Computed values

compound & space group & case & functional & remark & result \\
\hline
MoOI(a) → MoI(a) + O(a) on the Mo(321) facet & - & - & harmonic transition-state theory on optB88-vdW//rev-vdW-DF2 & the same calculation in rev-vdW-DF2 missed its lab check on barriers & log10 of the forward rate constant in s⁻¹ at 200 °C 6.0; log10 of the forward rate constant in s⁻¹ at 300 °C 7.2; log10 of the forward rate constant in s⁻¹ at 400 °C 8.1; log10 of the reverse rate constant in s⁻¹ at 300 °C, per site at unit coverages 7.8 \\
gas-phase reaction e + B(SiH$_3$) → B⁺ + SiH$_3$ + 2e & - & - & PBE0-D3(BJ)//ωB97X-D3(BJ) & not checked against measurements; a structure keeps a stray imaginary mode & thermodynamic threshold (T = 0 K) 11.11 eV \\
Hf–Bi pair (neutral atoms, isolated) & - & lowest electronic state found, relative to the separate atoms & scalar-relativistic PBE0 & not checked against measurements & V(r = 0.45 Å) 7876.3 eV; V(r = 0.5 Å) 5490.9 eV; V(r = 0.6 Å) 2824.3 eV; V(r = 0.7 Å) 1570.0 eV; V(r = 0.8 Å) 913.7 eV; V(r = 0.9 Å) 552.6 eV \\
HfO$_2$ (amorphous, 6.7 surface OH per nm²) & - & F atom (bonded to Si, and to Hf of the surface) of intact adsorbed SiF4, coverage 0.84 per nm² & r2SCAN+rVV10 & one small patch, and a learned potential made the glass & F-Si bond distance 1.80 angstrom; adsorbate–surface F–Hf bond length 2.17 angstrom; z coordinate relative to the highest non-hydrogen atom of the slab without adsorbate -0.9 angstrom \\
arsenic(III) selenide & No. 12 & Ru$_{\mathrm{i}}$ defect & r2SCAN+rVV10 & - & d$_{NN}$(Ru–As) at q = +2 2.35 angstrom; d$_{NN}$(Ru–As) at q = 0 2.40 angstrom \\
Cu5 supported on Si(100)-2×1 saturated with OH and H (one of each per dimer, all OH on the same side of the row) & - & lowest form found, unreacted with the surface & DFT-PBEsol & the same calculation in r2SCAN+rVV10 missed its lab check; an atom lies within the surface; includes the cost of raising sunken adatoms to the surface; rests on an intact structure that is metastable against reacting with the surface & E$_b$/n relative to isolated adatoms (positive = attractive) 0.37 eV \\
a-In$_2$O$_3$ & - & O atom (bonded to 3 In; 3.03 Å from the defect) at interstitial H (charge +1; as a hydroxyl; nearest metals In at 2.7 Å, In at 2.7 Å, In at 2.7 Å, In at 2.8 Å and In at 2.9 Å) & DFT (r2SCAN) & such values missed their lab check; a learned potential made the glass & oxygen-17 quadrupolar coupling C_Q 4.53 MHz; electric-field-gradient (EFG) asymmetry η 0.12 \\
C segregated at the fcc Cu Σ5 (310)[001] symmetric tilt GB & - & interstitial, 1.24 solute atoms per nm² & r2SCAN + Landauer transport & this method missed its lab check on pure metals' clean boundaries & ΔRA relative to the clean boundary 0.148 fΩ m²; specific resistance 0.301 fΩ m²; average electron reflection coefficient 25.7 %; area-normalized Landauer conductance 0.8516 ×10¹⁵ S/m² \\